Computed values

formula & symmetry & theory & net magnetization [μB per atom] \\
\hline
Ba$_{2}$Al & C2/m, no. 12 & vdW-DF3-opt2 & 0.00 \\
AgBe2AlTe4 & I-42m, No. 121 & HSE06 & 0.00 \\
Fe$_{2}$Zn & Cmcm, no. 63 & r2SCAN & 1.73 \\
PdBi$_{3}$ & Im$\bar{3}$, no. 204 & r²SCAN+rVV10 & 0.00 \\